| Compound | Symmetry | Case | Method | Remark | Result |
|---|---|---|---|---|---|
| gaseous NiH(dmamp) | - | name: (1-dimethylamino-2-methyl-2-propoxo)hydridonickel | G0W0@ωB97X-D3(BJ)//ωB97X-D3(BJ) | not checked against measurements | IE of occupied level 13, numbered from the top with degenerate levels merged 11.8 eV; IE of occupied level 14, numbered from the top with degenerate levels merged 11.9 eV; IE of occupied level 15, numbered from the top with degenerate levels merged 12.0 eV; IE of occupied level 16, numbered from the top with degenerate levels merged 12.3 eV; IE of occupied level 17, numbered from the top with degenerate levels merged 12.3 eV; IE of occupied level 18, numbered from the top with degenerate levels merged 12.6 eV |
| NbSi2 | P6222 | free-standing 1.62 nm thick (10-10) film, 23 atomic layers, both faces Si-terminated and cut 0.66 Å above the next Si layer, 300 K, current along [1-210] | PBEsol on rescaled r2SCAN geometries | not checked against measurements | ballistic-limit G/W 4.82 G₀/nm; ballistic conductance per unit area 0.232 ×10¹⁵ S/m²; area-normalized ballistic conductance relative to bulk 0.644; conductivity normalised by its bulk value at the same constant τ 0.370 |
| β-Si3N4(0001) with 6.0 NH2 and 6.0 NH per nm² | - | band of the Hf-N stretch of NH2 bonded to Hf (mixed with the rock of NH2 bonded to Hf and Si; one mode per cell) at the reacting site after the step N-HfCl3* + NH3 → N-HfCl2(NH2)* + HCl (earlier: HfCl4 binds at N-H and loses Cl as HCl), 1.5 nm² cell | r2SCAN+rVV10 | the product may have lower forms | average length of the bonds undergoing the stretching vibration 2.108 angstrom; bond-projected interatomic force constant in Cartesian coordinates 11.5 eV/Å² |
| amorphous-phase Ga₂O₃ | - | O atom (bonded to 3 Ga; 3.26 Å from the defect) at an O vacancy (charge 0; the missing O was bonded to 3 Ga; nearest metals Ga at 1.4 Å, Ga at 1.7 Å, Ga at 2.3 Å, Ga at 3.0 Å and Ga at 3.6 Å) | DFT-r2SCAN | such values missed their lab check; a learned potential made the glass | ¹⁷O quadrupolar coupling constant C_Q 6.19 MHz; asymmetry parameter η of the electric field gradient tensor 0.11 |
| otherwise H-terminated (111) face of diamond | - | reaction NH2* → NH* + H* (decomposition of an adsorbed fragment; the group's H moves to a surface C atom that is two bonds from its site) at two neighbouring top atoms (C-NH2 and bare C), in-plane supercell area of 0.88 nm² | r2SCAN+rVV10 | its k-points omit Γ, so the gap may be too wide | position of the slab's highest filled level on the vacuum scale prior to the reaction step -4.14 eV; slab ε_LUMO referenced to the vacuum level (before reaction) -2.00 eV |
| ZnF2(110) | - | ligand transfer F* + AlCl(CH3)2 → Cl* + AlF(CH3)2, which hands Cl to a top Zn atom (originally bonded to 5 F; already with 1 Cl in place of as many F), 1.65 nm² cell | rev-vdW-DF2//r2SCAN+rVV10 | r2SCAN+rVV10 missed its lab check on barriers; a higher saddle may lie on the way; a lower path may exist; other bonds change too | ETS − EIS 0.35 eV; ETS − E_separated reactants -1.35 eV; Ea,rev (from the adsorbed products) 0.06 eV |
| reaction SiHCl3* → SiHCl2* + Cl* on Si-terminated IrSi(011) (axes b < a < c) precovered with 7.6 Cl per nm² | - | in-plane cell area 1.57 nm² | RPBE//rev-vdW-DF2 | the layer rearranges into a higher form than its reference, and a lower one may exist; the reactant is unbound in this method, so this means little | energy barrier for the surface reaction from the adsorbed initial state 3.31 eV |
| silicon (100) surface in the 2×1 reconstruction with one fluorine atom at each end of every dimer | - | etch step (*Si)2(*SiF)SiF → the surface without it + SiF2(g) (SiF2 leaving, with its neighbour's F; biaxially strained by -2%), simulation cell of 1.14 nm² | r2SCAN+rVV10 | the saddle covers only part of the step | Si-F distance at the transition state (a bond that the reaction forms) 1.77 Å; silicon–fluorine separation in the transition state for the bond that breaks 2.12 angstrom; Si-Si distance at the transition state (a bond that the reaction breaks, shortest of 3) 2.33 Å; Si-Si distance at the transition state (a bond that the reaction breaks, longest of 3) 2.40 Å |
| SiClI₃* → SiI₃* + Cl* on Co/Si-terminated CoSi₂(110) | - | - | harmonic transition-state theory on RPBE//rev-vdW-DF2 | a lower path, on which other bonds change too, may exist | log10 of the site-normalized backward rate constant in s⁻¹ at unit coverages, 300 °C 0.5; log10 of the reactive sticking coefficient at 300 °C -10.2 |
| F-adsorbed GaAs(110) (θ = 13.3 F/nm², initially adsorbate-free surface) | - | reaction HF(g) → F(surface) + 1/2 H2(g), surface area of 1.35 nm² per cell | RPBE//r2SCAN+rVV10 | r2SCAN+rVV10 missed its lab check on metals; a rebuilt layer, which a real surface needn't reach | mean ΔE_rxn from zero up to this coverage -0.33 eV |
| VN (vanadium nitride) | Fm3̄m | (110) cleavage, both surfaces V–N terminated, initial interplanar distance 1.45 Å at the cleavage plane | DFT-r2SCAN | not checked against measurements; a lower magnetic state may have been missed; in r2SCAN the structure is unstable, or nearly so, even before it's strained; r2SCAN probably overstates the clean faces' magnetism | unrelaxed cleavage energy (total for both faces) 5.81 J/m^2; rigid W_sep per broken bond 1.08 eV |
| adsorbate-free Ir (111) facet | - | W atom (in Cl3W; bonded to 3 Cl, and to 4 Ir of the surface) of the adsorbed product of the step WCl4* → WCl3* + Cl* (earlier: WCl5 dissociates at its bond to Cl), adsorbate coverage of 0.98 per nm² | r2SCAN+rVV10 | the product may have lower forms | smallest bonded W–Cl distance 2.35 angstrom; d_max(W–Cl) 2.38 angstrom; minimum adsorbate–substrate bond length d(W–Ir) 2.37 angstrom; maximum W–Ir bond distance to the substrate 3.12 angstrom; height h above the top non-H atom of the adsorbate-free slab 2.1 angstrom |
| Nb (niobium) | Im3̄m | Hf impurity | RPBE on r2SCAN geometries | the same calculation in r2SCAN missed its lab check on differences between solutes | equilibrium activation enthalpy of vacancy-assisted diffusion, with its most stable site as the zero of energy 2.88 eV |
| cubic Y2O3 | Ia-3 | Ti on Y's site, charge 0, spin 1/2, on the Y site with 6 O at a mean 2.28 Å, about S6 symmetry | DFT-HSE06 | - | spin population summed over all O atoms 0.07 electrons; spin population summed over all Ti atoms 0.92 electrons; spin population summed over all Y atoms 0.01 electrons |
| a-Ga-Zn-O (cation ratio Ga:Zn = 2:1) | - | O atom (bonded to 3 Ga; 3.26 Å from the defect) at interstitial H (charge -1; as a hydroxyl; nearest metals Ga at 2.4 Å, Ga at 2.6 Å, Ga at 2.8 Å, Ga at 2.9 Å and Ga at 3.1 Å) | DFT-r2SCAN | not checked against measurements; a learned potential made the glass; metals trap two of the electrons; without the cell's charged background, about 0.2 eV higher per unit of positive charge; with the core hole its sign may differ | O 1s binding energy shift in the initial-state approximation, relative to the O mean in the pristine film 0.25 eV; initial-state ΔBE(O 1s) vs. the same atom without the defect 0.17 eV |
| amorphous mixed oxide of indium, gallium and zinc in the atomic proportions 2:3:1 | - | O atom (bonded to 1 In and 2 Ga; 2.92 Å from the defect) at an O vacancy holding two H (charge +2; as one H on metal and a hydroxyl; the missing O was bonded to 1 In and 2 Ga; nearest metals Ga at 1.8 Å, In at 2.2 Å, Ga at 2.5 Å, Ga at 3.4 Å and Ga at 3.8 Å) | LAK on r2SCAN geometries | such values missed their lab check; a learned potential made the glass | ¹⁷O quadrupolar coupling constant C_Q 5.57 MHz |
| monoclinic HfO2 | P21/c | In on Hf's site next to In on Hf's site, charge -1, spin 1/2, about C1 symmetry, nucleus: Hf with 7 O at 2.01 to 2.26 Å, 3.65 Å from the atom with the most spin | DFT-HSE06 | this charge is never the stable one | spin-up minus spin-down electron count in the atom's Voronoi cell -0.001 electrons; integrated d spin density inside the atomic PAW sphere -0.001 electrons |
| near-interface Ga dangling bond with three N back-bonds at HfO₂/GaN(0001) | - | 0.7 Å into the GaN from interface 1, the Ga face, (0001), of GaN against HfO2, total charge 0, reaction: Ga-H + H′2 → Ga-H′ + HH′ | RPBE | one path at one site in one model; not checked against measurements | forward energy barrier 1.49 eV; backward barrier 1.49 eV; total-energy change from initial to final state 0.00 eV |
| (001)-oriented polar orthorhombic Hf₀.₅Zr₀.₅O₂ (space group Pca2_1) between short-circuited titanium-terminated TiN(111) electrodes | - | 8 cation planes thick, ordered alloy, rock-salt TiN strained to fit the film, abrupt single-domain model, polarization counted from cubic fluorite, with Zr in place of all the outermost cations at its top interface, polarized away from the top interface | PBEsol on r2SCAN+rVV10 geometries | not checked against measurements; the film became distorted at an interface; the reference film became distorted at an interface | top-contact Schottky barrier for electrons minus that of the stoichiometric contact 0.05 eV |
| a single Os adatom on Ta(110) | - | - | r2SCAN+rVV10 | this method missed its lab check on metal adatoms | adatom adsorption energy, E_ads = E(slab+atom) − E(slab) − E(atom) -8.317 eV |
| gas-phase dissociation Zr(OMe)4(NCMe)⁺ → Zr(OMe)4 + MeCN⁺ | - | NCMe: acetonitrile | ωB97M-V//ωB97X-D3(BJ) | not checked against measurements | fragmentation energy at 0 K 4.30 eV |
| hexagonal La2O3 | P-3m1 | Co on La's site, charge +2, spin 3, about Cs symmetry, nucleus: La with 7 O at 2.32 to 2.77 Å, 3.38 Å from the atom with the most spin, mean of 2 alike | r2SCAN on HSE06 geometries | hardly checked against measurements for such a metal; a lower, rearranged state exists; the isotropic part lacks core polarization | A_iso(¹³⁹La) 5.53 MHz; anisotropic HF constant b of ¹³⁹La (defined by A∥ = a + 2b) 1.88 MHz |
| wurtzite gallium nitride | - | F_N–Zn_Ga center, defect charge of +1 | DFT-r2SCAN | - | ⟨q_Bader⟩ over 2 N atoms at 4.1 Å from the defect centre -1.60 e |
| aqueous [Cu(NH3)5(H2O)]³⁺ | - | octahedral, triplet | ωB97M-V/SMD//B3LYP-D4 with no outer waters | - | IAO net charge q(Cu) 1.63 e; mean IAO charge per ammine ligand 0.25 e; total IAO partial charge of the H₂O ligand 0.12 e; most positive IAO partial charge among the hydrogen atoms 0.442 e; atomic spin population of copper 0.97 |
| ionization equilibrium [Y(C₆H₄O₂)(H₂O)₇]⁺ ⇌ H⁺ + [Y(C₆H₄O₂)(OH)(H₂O)₅] + H₂O in aqueous media | - | ligand, in any protonation state: catecholate | ωB97M-V/C-PCM//B3LYP-D4 with no outer waters and a literature proton hydration energy | the same calculation in ωB97M-V/SMD missed its lab check | −log Ka at 25 °C 7.2 |
| a-In-Zn-O (cation ratio In:Zn = 5:1) | - | O atom (neighbours In at 2.17 Å (which has 5 O), In at 2.20 Å (5 O), In at 2.29 Å (5 O), In at 2.45 Å (5 O); 2.4 Å from the defect) at an O vacancy (charge +2; the missing O was bonded to 3 In; nearest metals In at 2.5 Å, In at 2.6 Å, In at 2.6 Å, In at 3.4 Å and In at 3.4 Å), 1 eV smearing, energy calibration from the experimental ZnO peak position | r2SCAN with a full core hole | not checked against measurements; a learned potential made the glass | O K-edge XAS peak cross-section (1st of 3 peaks) 1.44 Mb; X-ray absorption cross-section σ at the 2nd of 3 O K-edge peaks 0.66 Mb; O K-edge XANES intensity at the top of peak 3 of 3 (as a cross section) 0.37 Mb |
| a-Ga-Zn-O (cation ratio Ga:Zn = 1:2) | - | Zn atom (bonded to 4 O; 3.33 Å from the defect) at an O vacancy (charge 0; the missing O was bonded to 1 Ga and 2 Zn; nearest metals Ga at 1.5 Å, Zn at 1.5 Å, Zn at 1.9 Å, Ga at 3.0 Å and Zn at 3.3 Å) | DFT-r2SCAN | such values missed their lab check; a learned potential made the glass | QCC C_Q for Zn-67 14.1 MHz; asymmetry parameter η of the electric field gradient tensor 0.23 |
| periclase (magnesium oxide) | - | Cuᵢ defect, q = +2, S = 1/2, n_def = 1 × 10²⁰ cm⁻³, no scattering by free electrons or holes | PBEsol (partly with r2SCAN force constants) + T-matrix and Boltzmann transport | the same calculation in r2SCAN missed its lab check on dopants that give free carriers; the defect's scattering is probably a little low; leaves out scattering by the defect's spin or reorientation; rough, as an atom is too loosely held to be harmonic; sensitive to a small gap between the defect's levels | mean phonon-defect scattering rate τ⁻¹ at a frequency of 2 THz 200 ns⁻¹; mean phonon-defect scattering rate τ⁻¹ at a frequency of 3 THz 290 ns⁻¹; mean phonon-defect scattering rate τ⁻¹ at a frequency of 4 THz 300 ns⁻¹; mean phonon-defect scattering rate τ⁻¹ at a frequency of 6 THz 230 ns⁻¹; mean phonon-defect scattering rate τ⁻¹ at a frequency of 8 THz 210 ns⁻¹; mean phonon-defect scattering rate τ⁻¹ at a frequency of 12 THz 290 ns⁻¹ |
| bare monoclinic-phase ZrO₂(1̄11) | - | reaction SiH3(NiPr2) → SiH3* + NiPr2* (dissociative adsorption), in-plane supercell area of 1.33 nm² | RPBE//r2SCAN+rVV10 | r2SCAN+rVV10 missed its lab check on barriers; a barrierless path may exist | activation energy from the adsorbed state 0.42 eV; barrier height measured from the separated reactants 1.44 eV; reverse activation barrier Ea,r 0.43 eV; overall barrier height, max(Ej − Ei) over all states i and later states j 1.44 eV |
| transition state for the gas-phase ligand-exchange reaction MoOF₄ + TiCl₄ → MoOClF₃ + TiCl₃F | - | along the singlet reaction coordinate | ωB97X-D3(BJ) | - | abs(ν_imag) 94 1/cm; sum of Hirshfeld charges on the atoms of the first reactant 0.09 e |
| a-Ga-Zn-O (cation ratio Ga:Zn = 1:5) | - | Zn atom (bonded to 4 O; to 5 O without the defect; 2.21 Å from the defect) at an O vacancy holding two H (charge 0; as two H on metals; the missing O was bonded to 1 Ga and 3 Zn; nearest metals Ga at 1.6 Å, Zn at 2.1 Å, Zn at 2.2 Å, Zn at 3.0 Å and Zn at 3.5 Å) | HSE06 on r2SCAN geometries | such values missed their lab check; a learned potential made the glass; includes a lasting rearrangement of the glass | QCC C_Q for Zn-67 -38.6 MHz |
| an O vacancy with added H near the interface of amorphous HfO2 on amorphous InGaZnO4 | - | 2.0 Å into the amorphous InGaZnO4 from interface 2 | DFT-HSE06 | one site in one model; a nearby site is lower; a lower state of another sort isn't counted; a lower structure may be missing; the passivant doesn't stay bonded at the defect; its depth differs with its charge; not checked against measurements | Eb(H) at constant q = +2 (vs. free H atom, Eb > 0 means bound) 2.02 eV |